Task: estimate the DFT (r2SCAN) result for Ca2Pd4ZnSn3 in P-4m2.
Answer: modulus of rigidity 11.5 GPa, elastic modulus 33.0 GPa, Poisson's ratio 0.43, density 7.17 g/cm3, bulk modulus −V(∂P/∂V) 80.2 GPa and universal anisotropy factor A$_{U}$ 1.7

Task: estimate the DFT (r2SCAN) result for ScPt2ZnGa2 in P-3m1.
Answer: modulus of rigidity 28.1 GPa, elastic modulus 78.8 GPa, Poisson's ratio 0.40, density 11 g/cm3, bulk modulus −V(∂P/∂V) 123 GPa and universal anisotropy factor A$_{U}$ 2.4

Q: What does DFT (r2SCAN) give for Zr2TiPd4As4 in Pm?
A: The modulus of rigidity is 54.3 GPa, the elastic modulus is 144 GPa, the Poisson's ratio is 0.32, the density is 8.12 g/cm3, the bulk modulus −V(∂P/∂V) is 133 GPa and the universal anisotropy factor A$_{U}$ is 0.22.

Task: estimate the DFT (r2SCAN) result for L12 LaPd3 in Pm-3m.
Answer: modulus of rigidity 46.9 GPa, elastic modulus 124 GPa, Poisson's ratio 0.33, density 10.3 g/cm3, bulk modulus −V(∂P/∂V) 119 GPa and universal anisotropy factor A$_{U}$ 0.02

Task: estimate the DFT (r2SCAN) result for Ca2AlGe in Amm2.
Answer: modulus of rigidity 35.4 GPa, elastic modulus 84.4 GPa, Poisson's ratio 0.19, density 2.83 g/cm3, bulk modulus −V(∂P/∂V) 45.1 GPa and universal anisotropy factor A$_{U}$ 0.18

Task: estimate the DFT (r2SCAN) result for PtPdLaCa in Amm2.
Answer: modulus of rigidity 25.8 GPa, elastic modulus 69.1 GPa, Poisson's ratio 0.34, density 8.26 g/cm3, bulk modulus −V(∂P/∂V) 69.4 GPa and universal anisotropy factor A$_{U}$ 0.48

In experiments on MnTi4P6O24 (R-3), the density is 3.083 g/cm³ (single crystal, calculated from X-ray cell, X-ray diffraction).
Task: estimate the r2SCAN+U result for NASICON-type MnTi$_{4}$P$_{6}$O$_{24}$.
Answer: modulus of rigidity 57.3 GPa, elastic modulus 148 GPa, Poisson's ratio 0.29, density 3.04 g/cm3, bulk modulus −V(∂P/∂V) 112 GPa and universal anisotropy factor A$_{U}$ 0.29

Task: estimate the DFT (r2SCAN) result for Ga$_{2}$Pt$_{4}$Y$_{3}$ in C2/m.
Answer: modulus of rigidity 25.3 GPa, elastic modulus 71.0 GPa, Poisson's ratio 0.40, density 11 g/cm3, bulk modulus −V(∂P/∂V) 113 GPa and universal anisotropy factor A$_{U}$ 1.6

Task: estimate the DFT (r2SCAN) result for Zn$_{2}$Sr$_{2}$O$_{2}$TeSe in P3m1.
Answer: modulus of rigidity 28.8 GPa, elastic modulus 73.9 GPa, Poisson's ratio 0.28, density 5.13 g/cm3, bulk modulus −V(∂P/∂V) 55.5 GPa and universal anisotropy factor A$_{U}$ 0.11

Task: estimate the DFT (r2SCAN) result for Ir$_{4}$FeY$_{2}$B$_{4}$ in Fmmm.
Answer: modulus of rigidity 127 GPa, elastic modulus 319 GPa, Poisson's ratio 0.26, density 12 g/cm3, bulk modulus −V(∂P/∂V) 215 GPa and universal anisotropy factor A$_{U}$ 0.21

Task: estimate the DFT (r2SCAN) result for Sn$_{3}$Au$_{7}$Gd$_{3}$ in P6$_{3}$/m.
Answer: modulus of rigidity 23.9 GPa, elastic modulus 66.0 GPa, Poisson's ratio 0.38, density 13.1 g/cm3, bulk modulus −V(∂P/∂V) 92.4 GPa and universal anisotropy factor A$_{U}$ 0.68

Task: estimate the r2SCAN+rVV10 result for C$_{7}$H$_{8}$AuBrN$_{2}$ in P-1.
Answer: modulus of rigidity 6.6 GPa, elastic modulus 16.8 GPa, Poisson's ratio 0.27, density 3.12 g/cm3, bulk modulus −V(∂P/∂V) 12.0 GPa and universal anisotropy factor A$_{U}$ 2.6